DFT results

AM05 gives Cu<sub>3</sub>Sc<sub>2</sub>AlSiSe<sub>8</sub> (P-4) (remark: doubtful: it includes the strain energy of another functional's geometry) a ΔH<sub>mix</sub> relative to Cu<sub>3</sub>Sc<sub>3</sub>SiSe<sub>8</sub> (P-4) and Cu<sub>3</sub>Al<sub>3</sub>SiSe<sub>8</sub> (P-4) of 2.445 meV per atom.